{"compound": "Pb2AlTaO6", "space_group": "P4/mmm", "method": "DFT-r2SCAN", "ΔE_f [eV/atom]": -2.46}
{"compound": "tetragonal LiNaO4Se", "space_group": "I-4, #82", "method": "DFT-HSE06", "remark": "without LO-TO splitting", "highest optical phonon frequency at Γ [1/cm]": 898}